Compound  Symmetry  Method  Remark  Bulk modulus [GPa]
orthorhombic dinickel nitride (Ni$_{2}$N)  Pbcn  SevenNet-0 (machine-learned potential)  doubtful: it relaxed to a cell whose proportions differ from the given one's by over 8%  220